Calculated properties

hexagonal SnSbF [P6̄m2] by PET-MAD-S 1.6 (machine-learned potential) (remark: doubtful: it includes the strain energy of another functional's geometry) -> formation energy from the elements -0.72 eV per atom
Si2GeO6 [C222] by PBEsol -> formation energy from the elements -2.46 eV per atom
tetragonal PbZnS₂ [P4̄m2] by r2SCAN -> formation energy from the elements -0.62 eV per atom
orthorhombic PtNi₄Si₁₀ [Immm] by PBE -> formation energy from the elements -0.36 eV per atom
cubic SrCaHf₂O₆ [Fm3̄m] by AM05 (remark: doubtful: it includes the strain energy of another functional's geometry) -> formation energy from the elements -3.39 eV per atom
Sr2HfLaO6 [Fm-3m] by LDA -> formation energy from the elements -3.16 eV per atom
vacancy-ordered double perovskite Cs2WCl6 [Fm-3m] by LAK (remark: doubtful: it includes the strain energy of another functional's geometry) -> formation energy from the elements -1.67 eV per atom [expt.: formation enthalpy = -1446 kJ/mol (298 K, combustion calorimetry)]
Ge2Ga2Te5 [P-3m1] by LDA -> formation energy from the elements -0.14 eV per atom
monoclinic Sn₂GeSiO₈ [C2] by PBEsol -> formation energy from the elements -1.82 eV per atom
orthorhombic TlAlPAs [Pmm2] by PET-OMat-S (machine-learned potential) -> formation energy from the elements -0.16 eV per atom
RbAsF6 [R-3] by PET-MAD-S 1.6 (machine-learned potential) -> formation energy from the elements -2.67 eV per atom
tetragonal HfAuGe [I4/mmm] by PBEsol -> formation energy from the elements -0.50 eV per atom